compound  symmetry  functional  rigidity modulus [GPa]  Young's modulus [GPa]  Poisson ratio  density ρ [g/cc]  bulk modulus (K) [GPa]  universal anisotropy index (5G_V/GR + KV/KR − 6)
LiCaPO4  P31c  r2SCAN  41.9  96.3  0.15  2.91  42.4  0.48
Sr4Nb5O15  C2/m  r2SCAN  103  262  0.28  5.45  196  0.48
Fe2IrPt  I4/mmm  r2SCAN  110  285  0.30  15.2  234  0.87
La2Ni4Ge3Si  P-4m2  r2SCAN  54.9  143  0.31  7.49  123  0.55